Calculated properties

r2SCAN gives an O atom (bonded to 1 In, 1 Ga and 1 Zn; 2.19 Å from the defect) at interstitial H (charge +1; as a hydroxyl; nearest metals Ga at 2.5 Å, Ga at 2.5 Å, Zn at 2.9 Å, In at 3.0 Å and In at 3.9 Å) in amorphous In-Ga-Zn oxide (In:Ga:Zn = 1:2:1) (remark: not checked against measurements; a learned potential made the glass; without the cell's charged background, about 0.2 eV higher per unit of positive charge; with the core hole its sign may differ) an initial-state ΔBE(O 1s) vs. the O mean in the defect-free film of 0.30 eV and an O 1s binding energy shift in the initial-state approximation, relative to the same atom without the defect of 0.36 eV.